PBEsol run on MnLiTl₂H₆ (P3̄m1, No. 164) (remark: doubtful) finished: lattice parameter a = 5.169 Å, lattice parameter c = 5.004 Å